Simulation summary

## dissociation step Zn(C2H5)(a) → Zn(a) + C2H5(a) on ruthenium (0001)
r2SCAN+rVV10//rev-vdW-DF2 results
remark: the same calculation in rev-vdW-DF2 missed its lab check
activation barrier from the adsorbed reactant: 0.25 eV

## reaction Co(iPr-dad)* → Co* + iPr-dad* on Si-terminated CoSi2(111), iPr-dad: 1,4-diisopropyl-1,4-diazabutadiene
rev-vdW-DF2 results
remark: this method missed its lab check; the saddle has no imaginary mode on a rigid slab; the surface itself rearranges; a much lower path may exist; DFT didn't follow the whole path
activation barrier from the adsorbed reactant: 1.36 eV

## reaction Al(CH3CH(CH2)CH3)2(iPr-amd)* → Al(CH3CH(CH2)CH3)(iPr-amd)* + CH3CH(CH2)CH3* on Al/Ni-terminated NiAl(110), iPr-amd: N,N'-diisopropylacetamidinate
optB88-vdW//rev-vdW-DF2 results
remark: the same calculation in rev-vdW-DF2 missed its lab check
activation barrier from the adsorbed reactant: 1.00 eV
energy of the transition state relative to the gas-phase reactant: -0.34 eV

## the reaction HCN* → CH* + N* on Si-terminated IrSi(011) (axes b < a < c)
RPBE//rev-vdW-DF2 results
remark: a much lower path may exist
activation barrier from the adsorbed reactant: 2.45 eV
energy of the transition state relative to the gas-phase reactant: 1.77 eV

## AlHI2* → AlI2* + H* on the Al-terminated Al3Ta(110) surface
r2SCAN+rVV10//rev-vdW-DF2 results
remark: the same calculation in rev-vdW-DF2 missed its lab check; the top lies below the separated reactants or products
activation barrier from the adsorbed reactant: 0.62 eV
energy of the transition state relative to the gas-phase reactant: -2.11 eV

## the reaction HN(CH3)2* → CH3NHCH2* + H* on Mo(110)
optB88-vdW//rev-vdW-DF2 results
remark: the same calculation in rev-vdW-DF2 missed its lab check
activation barrier from the adsorbed reactant: 0.70 eV
energy of the transition state relative to the gas-phase reactant: -0.65 eV

## ring-opening step cyclo[CCCH2CH2CCCH2CH]* -> CCH2CH2CCCH2CHC* on the Ir(111) surface
rev-vdW-DF2 results
remark: this method missed its lab check
activation barrier from the adsorbed reactant: 1.03 eV

## RhF4(ads) → RhF3(ads) + F(ads) on Si-terminated RhSi(011) (MnP type, axes b < a < c)
rev-vdW-DF2 results
remark: this method missed its lab check; the saddle is mainly another motion than the bond's breaking; further bonds break past the saddle
activation barrier from the adsorbed reactant: 0.04 eV

## cleavage of CNH2* into NH2* and a carbon adatom on the Si/Ti-terminated (131) facet of C54-phase TiSi2 (axis convention a < b < c)
r2SCAN+rVV10//rev-vdW-DF2 results
remark: the same calculation in rev-vdW-DF2 missed its lab check; the surface itself rearranges
activation barrier from the adsorbed reactant: 1.10 eV

## reaction Al(CH3CH(CH2)CH3)(dmap)* → Al(dmap)* + CH3CH(CH2)CH3* on Al-terminated θ-CuAl2(001), dmap: 1-dimethylamino-2-propoxide
rev-vdW-DF2 results
remark: this method missed its lab check
activation barrier from the adsorbed reactant: 0.63 eV

## C6* chain scission to CCCC* and C2* over Al-terminated RuAl(100), chain-C6: a chain of bare carbon atoms
RPBE//rev-vdW-DF2 results
activation barrier from the adsorbed reactant: 1.86 eV

## reaction Al(hfac)(CH3)* → Al(hfac)* + CH3* on Rh(211), hfac: hexafluoroacetylacetonate
optB88-vdW//rev-vdW-DF2 results
remark: the same calculation in rev-vdW-DF2 missed its lab check
activation barrier from the adsorbed reactant: 0.08 eV